Simulation summary

| Crystal | Space group | Functional | Result |
|---|---|---|---|
| LiRbSe₂Zn | I4̄m2 | PET-OMAD-S+D3(BJ) (machine-learned potential) | elastic constant C44 21.00 GPa; Poisson's ratio (Hill average) 0.232; longitudinal speed of sound in a polycrystal 3.663 km/s; transverse speed of sound in a polycrystal 2.165 km/s; elastic Debye temperature 254.9 K |
| CuRbS | P6₃/mmc | PET-OMat-S (machine-learned potential) | elastic constant C44 16.84 GPa; Poisson's ratio (Hill average) 0.253; longitudinal speed of sound in a polycrystal 4.099 km/s; transverse speed of sound in a polycrystal 2.356 km/s; elastic Debye temperature 270.9 K |
| In2Ga3As4Sb | I-4m2 | DFT-PBEsol | elastic constant C44 36.79 GPa; Poisson's ratio (Hill average) 0.281; Vickers hardness (empirical estimate) 4.539 GPa; longitudinal speed of sound in a polycrystal 4.236 km/s; transverse speed of sound in a polycrystal 2.336 km/s; elastic Debye temperature 261.9 K |
| PbSiSn₈ | I4̄ | PET-OMAD-S (machine-learned potential) | elastic constant C44 22.72 GPa; Poisson's ratio (Hill average) 0.312; longitudinal speed of sound in a polycrystal 3.326 km/s; transverse speed of sound in a polycrystal 1.738 km/s; elastic Debye temperature 179.4 K |